Calculated properties

* rhombohedral Al2CTe(11-20) slab (space group R3m), 9.0 Å slab: PBEsol mean distance to the closest neighbouring atom 2.104 angstrom, film thickness t from the outermost nuclear positions 8.451 angstrom, minimum interatomic distance 1.855 angstrom
* WMo3 (space group R-3m), (0001) surface, 4.6 Å film: PBE mean distance to the closest neighbouring atom 2.479 angstrom, film thickness t from the outermost nuclear positions 3.155 angstrom, minimum interatomic distance 2.415 angstrom
* orthorhombic CoMnPd2(110) slab (space group Pmmm), 4.4 Å slab: PBE mean distance to the closest neighbouring atom 2.550 angstrom, film thickness t from the outermost nuclear positions 2.320 angstrom, minimum interatomic distance 2.416 angstrom
* Cu4O3S, isolated sheet: PBEsol mean distance to the closest neighbouring atom 1.959 angstrom, height difference Δz between the highest and lowest atoms 0.653 angstrom, unit-cell parameter a 5.618 angstrom, average bond length from O to its 4 closest atoms 1.978 angstrom, average bond length from S to its 4 closest atoms 2.124 angstrom
* orthorhombic AlGaInPSb2(110) slab (space group C2221), 5.7 Å slab: PBEsol mean distance to the closest neighbouring atom 2.557 angstrom, film thickness t from the outermost nuclear positions 4.671 angstrom, minimum interatomic distance 2.377 angstrom
* trigonal Mg2SSe(11-20) slab (space group P3m1), 4.1 Å slab: PBE mean distance to the closest neighbouring atom 2.415 angstrom, film thickness t from the outermost nuclear positions 2.576 angstrom, minimum interatomic distance 2.380 angstrom
* orthorhombic MoP2Ti(010) slab (space group Imm2), 9.9 Å slab: PBE mean distance to the closest neighbouring atom 2.431 angstrom, film thickness t from the outermost nuclear positions 8.429 angstrom, minimum interatomic distance 2.362 angstrom
* L12 Ag3Mg(111) slab, 9.4 Å slab: r2SCAN mean distance to the closest neighbouring atom 2.874 angstrom, film thickness t from the outermost nuclear positions 7.228 angstrom, minimum interatomic distance 2.855 angstrom
* orthorhombic CdO2Zn(100) slab (space group Pmn21), 8.5 Å slab: PBEsol mean distance to the closest neighbouring atom 1.979 angstrom, film thickness t from the outermost nuclear positions 7.116 angstrom, minimum interatomic distance 1.876 angstrom
* rhombohedral Al2AsP(11-20) slab (space group R3m), 6.0 Å slab: PBE mean distance to the closest neighbouring atom 2.385 angstrom, film thickness t from the outermost nuclear positions 4.526 angstrom, minimum interatomic distance 2.337 angstrom
* tetragonal SSe2TeZn4(100) slab (space group I-42m), 8.5 Å slab: r2SCAN mean distance to the closest neighbouring atom 2.333 angstrom, film thickness t from the outermost nuclear positions 6.417 angstrom, minimum interatomic distance 2.194 angstrom
* β-copper monochloride(10-10) slab, 10.0 Å slab: PBE mean distance to the closest neighbouring atom 2.278 angstrom, film thickness t from the outermost nuclear positions 7.939 angstrom, minimum interatomic distance 2.255 angstrom
* orthorhombic Pd5PtSi3(010) slab (space group Amm2), 22.2 Å slab: r2SCAN mean distance to the closest neighbouring atom 2.427 angstrom, film thickness t from the outermost nuclear positions 20.68 angstrom, minimum interatomic distance 2.336 angstrom
* Sb4Se3S3, sheet: PBE mean distance to the closest neighbouring atom 2.580 angstrom, height difference Δz between the highest and lowest atoms 5.545 angstrom, unit-cell parameter a 7.884 angstrom, unit-cell edge length b 10.99 angstrom, average S nearest-neighbor distance 2.530 angstrom, average Se nearest-neighbor distance 2.690 angstrom
* rock-salt ZrC (space group Fm-3m), (001) surface, 14.1 Å film: PBE mean distance to the closest neighbouring atom 2.307 angstrom, film thickness t from the outermost nuclear positions 11.76 angstrom, minimum interatomic distance 2.244 angstrom
* ScTaC2 (space group R-3m), (11-20) surface, 9.6 Å film: PBE mean distance to the closest neighbouring atom 2.143 angstrom, film thickness t from the outermost nuclear positions 7.944 angstrom, minimum interatomic distance 2.052 angstrom
* TaTe4 (space group P4/mcc), (100) surface, 19.9 Å film: r2SCAN mean distance to the closest neighbouring atom 2.887 angstrom, film thickness t from the outermost nuclear positions 17.39 angstrom, minimum interatomic distance 2.851 angstrom
* rhombohedral Li2O6SbTa(11-20) slab (space group R-3), 7.8 Å slab: PBE mean distance to the closest neighbouring atom 1.929 angstrom, film thickness t from the outermost nuclear positions 7.479 angstrom, minimum interatomic distance 1.813 angstrom
* BeTiB (space group P-6m2), (11-20) surface, 6.6 Å film: PBE mean distance to the closest neighbouring atom 2.002 angstrom, film thickness t from the outermost nuclear positions 5.143 angstrom, minimum interatomic distance 1.831 angstrom
* ε-tantalum(III) nitride(10-10) slab (space group P-62m), 16.6 Å slab: PBE mean distance to the closest neighbouring atom 2.090 angstrom, film thickness t from the outermost nuclear positions 14.71 angstrom, minimum interatomic distance 2.047 angstrom
* HfGeSe3S, sheet: PBE mean distance to the closest neighbouring atom 2.573 angstrom, height difference Δz between the highest and lowest atoms 3.255 angstrom, unit-cell parameter a 7.140 angstrom, unit-cell edge length b 13.05 angstrom, average bond length from Ge to its 6 closest atoms 2.587 angstrom, average bond length from Hf to its 6 closest atoms 2.649 angstrom
* tetragonal Cu2Ge2La(100) slab (space group I4/mmm), 4.2 Å slab: PBE mean distance to the closest neighbouring atom 2.565 angstrom, film thickness t from the outermost nuclear positions 2.368 angstrom, minimum interatomic distance 2.440 angstrom
* tetragonal AlGa2P3(100) slab (space group I-4m2), 3.9 Å slab: PBEsol mean distance to the closest neighbouring atom 2.287 angstrom, film thickness t from the outermost nuclear positions 3.388 angstrom, minimum interatomic distance 2.281 angstrom
* hexagonal close-packed elemental ruthenium(10-10) slab, 9.4 Å slab: PBE mean distance to the closest neighbouring atom 2.622 angstrom, film thickness t from the outermost nuclear positions 7.612 angstrom, minimum interatomic distance 2.601 angstrom
* orthorhombic tungsten monophosphide(100) slab, 8.5 Å slab: PBEsol mean distance to the closest neighbouring atom 2.435 angstrom, film thickness t from the outermost nuclear positions 7.415 angstrom, minimum interatomic distance 2.403 angstrom
* hexagonal close-packed elemental magnesium(0001) slab, 15.5 Å slab: PBEsol mean distance to the closest neighbouring atom 3.167 angstrom, film thickness t from the outermost nuclear positions 12.95 angstrom, minimum interatomic distance 3.162 angstrom
* monoclinic GeNbSiTi(010) slab (space group Cm), 7.2 Å slab: PBE mean distance to the closest neighbouring atom 2.598 angstrom, film thickness t from the outermost nuclear positions 6.049 angstrom, minimum interatomic distance 2.536 angstrom
* hexagonal WN (tungsten mononitride) (space group P63mc), (10-10) face, 10.0 Å slab: PBEsol mean distance to the closest neighbouring atom 1.986 angstrom, film thickness t from the outermost nuclear positions 8.693 angstrom, minimum interatomic distance 1.952 angstrom
* D019 GaTi3(0001) slab, 6.9 Å slab: r2SCAN mean distance to the closest neighbouring atom 2.768 angstrom, film thickness t from the outermost nuclear positions 4.668 angstrom, minimum interatomic distance 2.741 angstrom
* GeSiC (space group Imm2), (010) surface, 3.4 Å film: PBEsol mean distance to the closest neighbouring atom 1.953 angstrom, film thickness t from the outermost nuclear positions 5.664 angstrom, minimum interatomic distance 1.880 angstrom
* trigonal SSeZn2(11-20) slab (space group P3m1), 5.8 Å slab: LDA mean distance to the closest neighbouring atom 2.284 angstrom, film thickness t from the outermost nuclear positions 4.306 angstrom, minimum interatomic distance 2.212 angstrom
* delta2-molybdenum mononitride(10-10) slab, 7.5 Å slab: PBEsol mean distance to the closest neighbouring atom 2.106 angstrom, film thickness t from the outermost nuclear positions 6.287 angstrom, minimum interatomic distance 2.086 angstrom